{"compound": "gas-phase dissociative ionization e⁻ + BBr3(SMe2) → BBr2(SMe2)⁺ + Br + 2 e⁻", "method": "PBE0-D3(BJ)//ωB97X-D3(BJ)", "remark": "not checked against measurements", "thermochemical threshold Eth(0 K) [eV]": 9.59}
{"compound": "gas-phase dissociative electron attachment e⁻ + Ti(NH2)2(NMe2) → Ti(NH2)(NMe2)⁻ + NH2", "method": "r²SCAN-D4//ωB97X-D3(BJ)", "remark": "not checked against measurements", "thermochemical threshold Eth(0 K) [eV]": 3.77}
{"compound": "the gas-phase ion-pair formation e⁻ + Sb(SH)3 → Sb(SH)2⁺ + SH⁻ + e⁻", "method": "B2GP-PLYP-D3(BJ)//ωB97X-D3(BJ)", "remark": "not checked against measurements", "thermochemical threshold Eth(0 K) [eV]": 7.58}
{"compound": "gas-phase dissociative ionization e⁻ + c-C4H7F → C4H7 (SMILES [CH]1CCC1) + F⁺ + 2 e⁻", "system": "parent molecule: fluorocyclobutane", "method": "r²SCAN-D4//ωB97X-D3(BJ)", "thermochemical threshold Eth(0 K) [eV]": 22.30}
{"compound": "the gas-phase ion-pair formation e⁻ + SiF3(OEt) → SiF2(OEt)⁺ + F⁻ + e⁻", "method": "r²SCAN-D4//ωB97X-D3(BJ)", "remark": "not checked against measurements", "thermochemical threshold Eth(0 K) [eV]": 11.39}
{"compound": "the gas-phase dissociative ionization e⁻ + ZrCp(NMe2)2 → ZrCp(NMe2)⁺ (rearranged) + NMe2 + 2 e⁻", "method": "r²SCAN-D4//ωB97X-D3(BJ)", "remark": "not checked against measurements", "thermochemical threshold Eth(0 K) [eV]": 8.82}
{"compound": "electron-induced heterolytic cleavage IrO2I → IrOI⁺ + O⁻ in the gas phase", "method": "PBE0-D3(BJ)//ωB97X-D3(BJ)", "remark": "not checked against measurements; a ground state's spin is unsure", "thermochemical threshold Eth(0 K) [eV]": 12.89}
{"compound": "gas-phase dissociative ionization e⁻ + Rh(hfac)(CO)2 → Rh(hfac)(CO)⁺ + CO + 2 e⁻", "system": "hfac: hexafluoroacetylacetonato", "method": "ωB97M-V//ωB97X-D3(BJ)", "remark": "not checked against measurements", "thermochemical threshold Eth(0 K) [eV]": 10.40}
{"compound": "the gas-phase dissociative electron attachment e⁻ + IrO → Ir + O⁻", "method": "PBE0-D3(BJ)//ωB97X-D3(BJ)", "remark": "not checked against measurements; includes a large, rough spin-orbit shift; a ground state's spin is unsure", "thermochemical threshold Eth(0 K) [eV]": 3.20}
{"compound": "ionizing collision of an electron with a free MoO2HCl molecule producing MoO2H + Cl⁺ + 2e", "method": "CCSD(T)//ωB97X-D3(BJ)", "remark": "not checked against measurements; some of this molecule's thresholds have a large triples correction", "thermochemical threshold Eth(0 K) [eV]": 17.41}
{"compound": "gas-phase negative ion formation via e⁻ + CHF2Br → CHFBr + F⁻", "method": "r²SCAN-D4//ωB97X-D3(BJ)", "remark": "not checked against measurements", "thermochemical threshold Eth(0 K) [eV]": 1.61}
{"compound": "the gas-phase dissociative electron attachment e⁻ + Ti(C5Me5) → Ti⁻ + C5Me5", "method": "ωB97M-V//ωB97X-D3(BJ)", "remark": "not checked against measurements; a ground state's spin is unsure", "thermochemical threshold Eth(0 K) [eV]": 3.08}
{"compound": "electron-induced heterolytic cleavage SeCl4 → SeCl3⁺ + Cl⁻ in the gas phase", "method": "PBE0-D3(BJ)//ωB97X-D3(BJ)", "remark": "not checked against measurements", "thermochemical threshold Eth(0 K) [eV]": 6.50}
{"compound": "the gas-phase dissociative electron attachment e⁻ + SbO2F → SbO2⁻ + F", "method": "r²SCAN-D4//ωB97X-D3(BJ)", "remark": "not checked against measurements", "thermochemical threshold Eth(0 K) [eV]": 0.28}
{"compound": "dissociative ionization of gaseous AlF(OH)2 to AlF(OH)⁺ + OH + 2e⁻ by electron impact", "method": "PBE0-D3(BJ)//ωB97X-D3(BJ)", "remark": "not checked against measurements", "thermochemical threshold Eth(0 K) [eV]": 13.29}
{"compound": "Mo(OH)⁻ formation by electron attachment to gas-phase MoF(OH) with loss of a neutral fluorine atom", "method": "PBE0-D3(BJ)//ωB97X-D3(BJ)", "remark": "not checked against measurements", "thermochemical threshold Eth(0 K) [eV]": 4.76}
{"compound": "the gas-phase dissociative ionization e⁻ + Ni(EtCp)(OH) → Ni(OH)⁺ + EtCp + 2 e⁻", "method": "r²SCAN-D4//ωB97X-D3(BJ)", "remark": "not checked against measurements", "thermochemical threshold Eth(0 K) [eV]": 11.94}
{"compound": "ionizing collision of an electron with a free SiHF2Br molecule producing SiF2Br + H⁺ + 2e", "method": "r²SCAN-D4//ωB97X-D3(BJ)", "remark": "not checked against measurements", "thermochemical threshold Eth(0 K) [eV]": 17.45}
{"compound": "gas-phase dissociative ionization e⁻ + Se(NEtMe)(OH) → Se(NEtMe) + OH⁺ + 2 e⁻", "method": "B2GP-PLYP-D3(BJ)//ωB97X-D3(BJ)", "remark": "not checked against measurements", "thermochemical threshold Eth(0 K) [eV]": 15.44}
{"compound": "the gas-phase dissociative ionization e⁻ + CrCl2 → CrCl⁺ + Cl + 2 e⁻", "method": "CCSD(T)//ωB97X-D3(BJ)", "remark": "not checked against measurements", "thermochemical threshold Eth(0 K) [eV]": 12.12}
{"compound": "the gas-phase dissociative electron attachment e⁻ + In(C5Me5)Me → InMe⁻ + C5Me5", "method": "r²SCAN-D4//ωB97X-D3(BJ)", "remark": "not checked against measurements", "thermochemical threshold Eth(0 K) [eV]": 0.70}
{"compound": "gas-phase electron-impact dissociative ionization Fe(C2H4)(CO)3 + e⁻ → CO⁺ + Fe(C2H4)(CO)2 + 2e⁻", "method": "ωB97M-V//ωB97X-D3(BJ)", "remark": "not checked against measurements; a ground state's spin is unsure", "thermochemical threshold Eth(0 K) [eV]": 15.19}
{"compound": "gas-phase dissociative electron attachment e⁻ + AlHPh → AlPh⁻ + H", "method": "CCSD(T)//ωB97X-D3(BJ)", "remark": "not checked against measurements", "thermochemical threshold Eth(0 K) [eV]": 1.66}
{"compound": "gas-phase dissociative electron attachment e⁻ + Zn(allyl)Cl → ZnCl + allyl⁻", "method": "PBE0-D3(BJ)//ωB97X-D3(BJ)", "remark": "not checked against measurements", "thermochemical threshold Eth(0 K) [eV]": 1.95}
{"compound": "gas-phase ion-pair formation e⁻ + Ni(CO)2(py) → Ni(CO)2⁻ + pyridine⁺ + e⁻", "system": "py: pyridine", "method": "B2GP-PLYP-D3(BJ)//ωB97X-D3(BJ)", "remark": "not checked against measurements; the double hybrid and the other functionals disagree; spin-contaminated", "thermochemical threshold Eth(0 K) [eV]": 11.88}
{"compound": "the gas-phase ion-pair formation e⁻ + GaCl2(OCH2CF3) → GaCl2⁻ + OCH2CF3⁺ (rearranged) + e⁻", "method": "r²SCAN-D4//ωB97X-D3(BJ)", "remark": "not checked against measurements", "thermochemical threshold Eth(0 K) [eV]": 8.57}
{"compound": "dissociative electron attachment to gas-phase CHF2CF2CH2F forming CHF2⁻ and CH2FCF2", "system": "parent molecule: 1,1,2,2,3-pentafluoropropane", "method": "B2GP-PLYP-D3(BJ)//ωB97X-D3(BJ)", "remark": "not checked against measurements", "thermochemical threshold Eth(0 K) [eV]": 3.23}
{"compound": "gas-phase ion-pair formation e⁻ + HfMeCl → HfCl⁺ + CH3⁻ + e⁻", "method": "r²SCAN-D4//ωB97X-D3(BJ)", "remark": "not checked against measurements", "thermochemical threshold Eth(0 K) [eV]": 10.05}
{"compound": "the gas-phase dissociative electron attachment e⁻ + SiCpCl → SiCl⁻ + Cp", "method": "B2GP-PLYP-D3(BJ)//ωB97X-D3(BJ)", "remark": "not checked against measurements", "thermochemical threshold Eth(0 K) [eV]": 2.06}
{"compound": "electron-induced heterolytic cleavage InI3 → InI2⁺ + I⁻ in the gas phase", "method": "r²SCAN-D4//ωB97X-D3(BJ)", "remark": "not checked against measurements", "thermochemical threshold Eth(0 K) [eV]": 6.98}
{"compound": "gas-phase dissociative electron attachment e⁻ + InMe(iBu) → InMe + iBu⁻", "method": "r²SCAN-D4//ωB97X-D3(BJ)", "remark": "not checked against measurements", "thermochemical threshold Eth(0 K) [eV]": 1.01}
{"compound": "gas-phase dissociative electron attachment e⁻ + GeCl3(StBu) → GeCl2(StBu) + Cl⁻", "method": "r²SCAN-D4//ωB97X-D3(BJ)", "remark": "not checked against measurements", "thermochemical threshold Eth(0 K) [eV]": 0.10}